First-principles data

[vdW-DF-C09] P, atomically thin sheet, -0.8% equibiaxial in-plane strain: electron affinity = 4.34 eV